* alpha-quartz SiO2 [P3221], F on O's site next to Sn on Si's site, charge 0, spin 1/2, about C1 symmetry: PBEsol on HSE06 geometries sum of F atomic spin populations 0.00 electrons, sum of O atomic spin populations 0.52 electrons, sum of Si atomic spin populations 0.02 electrons, sum of Sn atomic spin populations 0.46 electrons